Calculated properties

At the r²SCAN level, Bi7Sb (C2/m) (close pair) shows a d$_{min}$(Sb–Sb) of 2.921 Å.